orthorhombic Ti3Cu4Ga4 (space group Immm) by r²SCAN → elastic tensor component C44 77.1 GPa, elastic tensor component C55 81.1 GPa, elastic tensor component C66 82.2 GPa
monoclinic Ag2Al2Te3S (space group C2) by r2SCAN+rVV10 → elastic tensor component C44 21.7 GPa, elastic tensor component C55 15.0 GPa, elastic tensor component C66 26.8 GPa, elastic tensor component C15 -8.7 GPa, elastic tensor component C25 1.9 GPa, elastic tensor component C35 3.3 GPa
rhombohedral CsGa7 (space group R-3m) by r²SCAN → elastic tensor component C11 78.0 GPa, elastic tensor component C12 44.0 GPa, elastic tensor component C13 15.3 GPa, elastic tensor component C33 91.8 GPa, elastic tensor component C44 30.1 GPa, elastic tensor component C14 -0.9 GPa
monoclinic Cu8Al2Si (space group C2/m) by r²SCAN → elastic tensor component C44 88.3 GPa, elastic tensor component C55 26.6 GPa, elastic tensor component C66 92.4 GPa, elastic tensor component C15 -32.1 GPa, elastic tensor component C25 15.0 GPa, elastic tensor component C35 17.7 GPa
tetragonal Ti3InGa2 (space group P4/mmm) by r²SCAN → elastic tensor component C11 212 GPa, elastic tensor component C12 67.0 GPa, elastic tensor component C13 81.4 GPa, elastic tensor component C33 191 GPa, elastic tensor component C44 99.2 GPa, elastic tensor component C66 50.6 GPa
cubic Dy3PbC (space group Pm-3m) by r²SCAN → elastic tensor component C11 187 GPa, elastic tensor component C12 34.9 GPa, elastic tensor component C44 57.7 GPa
orthorhombic YIn5 (space group Cmmm) by r²SCAN (remark: elastically unstable) → elastic tensor component C11 63.1 GPa, elastic tensor component C12 52.5 GPa, elastic tensor component C13 47.8 GPa, elastic tensor component C22 61.0 GPa, elastic tensor component C23 53.1 GPa, elastic tensor component C33 59.4 GPa
orthorhombic Nb2SiS10 (space group P2_12_12) by r2SCAN+rVV10 → elastic tensor component C11 96.0 GPa, elastic tensor component C12 9.5 GPa, elastic tensor component C13 12.5 GPa, elastic tensor component C22 19.0 GPa, elastic tensor component C23 5.6 GPa, elastic tensor component C33 24.0 GPa
monoclinic GaVO3 (space group P2_1/m) by r2SCAN+U → elastic tensor component C44 61.6 GPa, elastic tensor component C55 29.5 GPa, elastic tensor component C66 66.8 GPa, elastic tensor component C15 12.7 GPa, elastic tensor component C25 30.6 GPa, elastic tensor component C35 36.5 GPa
C5H10BrN3O (space group P-1) by r2SCAN+rVV10 → elastic tensor component C24 -0.9 GPa, elastic tensor component C25 -1.0 GPa, elastic tensor component C26 -2.5 GPa, elastic tensor component C34 -0.5 GPa, elastic tensor component C35 1.4 GPa, elastic tensor component C36 2.8 GPa
orthorhombic Mg(OH)F (space group Pnma) by r²SCAN → elastic tensor component C44 37.2 GPa, elastic tensor component C55 48.6 GPa, elastic tensor component C66 58.7 GPa
Ca2ZnFeSi4O12 (space group C2) by r2SCAN+U → elastic tensor component C44 71.0 GPa, elastic tensor component C55 47.2 GPa, elastic tensor component C66 18.7 GPa, elastic tensor component C15 20.4 GPa, elastic tensor component C25 15.1 GPa, elastic tensor component C35 24.3 GPa